[PBEsol] MoCu2 (space group Fd-3m), fixed MoNi2 cell: λe-ph = 0.314, electron mean free path (EMFP) at 300 K = 5.261 nm
[PET-OMat-S (machine-learned potential)] BaZn3 (space group P4/mmm): ΔEf = 0.01 eV/atom
[r2SCAN] Hg3ZnSe4 (space group R3m), +1% (11-20) biaxial strain: computed energy gap = 0.00 eV
[PBEsol] HfTaGe (space group Ima2): room-temperature resistivity = 30.3 micro-ohm cm
[MACE-MPA-0+D3(BJ) (machine-learned potential)] CdHgZn2TeSe3 (space group Cm): K0 = 50 GPa
[r2SCAN] Al3BN2Sb2 (space group Cm): ΔEf = -0.29 eV/atom
[PBEsol] ZrRhCuSi2 (space group I-4m2): elastic tensor component C33 = 302.6 GPa, elastic tensor component C44 = 87.26 GPa, directionally averaged bare plasma frequency = 3.533 eV, intraband plasma frequency ωp (E ∥ ab) = 3.417 eV, free-carrier plasma energy in the c direction = 3.754 eV, product of resistivity and electron mean free path, averaged over directions = 16.36 10⁻¹⁶ Ω m²
[LDA] AgBiF4 (space group P4/mmm): average electron effective mass = 0.47 m_0
[PBEsol+SOC] Ce3Ni2O6 (space group I4/mmm): magnetic moment = 0.13 μB/atom
[r2SCAN+rVV10] LiCa2La3Co3Cu3 (space group C2): cell volume per atom = 21.2 Å³/atom
[HSE06+D3(BJ)] BiSbTe2I2 (space group Pm): computed energy gap = 1.29 eV
[PBEsol] CdZn3O4 (space group R-3m): K0 = 175 GPa